First-principles data

Compound & System & Method & Remark & Si 2p binding energy shift with respect to the same atom without the defect [eV] \\
\hline
SiO2 on Si(001) (model 2) & Si atom (bonded to 2 O at 1.60 to 1.62 Å, 1 N at 1.72 Å and 1 Si at 2.39 Å; bonded to the added N; 0.6 Å into the Si from the interface) at a regular Si-Si bond with added H and NH2 (charge 0; 0.4 Å into the Si from the interface) in a stack & r2SCAN ΔSCF on HSE06 geometries & atoms' shifts narrowly missed their lab check; one small model of the interface; the frozen core made Si's shifts 12% too large in test molecules & 0.43 \\